Computed values

CdZnSb2 [P212121]; r2SCAN+rVV10; E<sub>form</sub> 0.0 eV per atom